Task: estimate the DFT-PBEsol result for Sc2Te3(100) surface in Fddd, No. 70 (6.1 Å thick layer).
Answer: ionization energy 4.7 eV

Task: estimate the DFT-r2SCAN result for oxygen-site sulfur in a sheet of NiO2 (substitution level 1/24) (remark: doubtful).
Answer: ionization energy 8.2 eV